Crystal & Case & Method & Remark & Activation energy from the adsorbed reactant [eV] & Reverse reaction barrier with respect to separately adsorbed products [eV] & ΔETS relative to the clean surface (gas-phase reference for both) [eV] \\
\hline
HCOOH* → HCOO* + H* on Ru(0001) precovered with 2.0 CH₂CHCHCH₂/nm² & in-plane cell area 1.02 nm² & rev-vdW-DF2 & this method missed its lab check on clean surfaces' barriers & 0.11 & 1.11 & -0.20 \\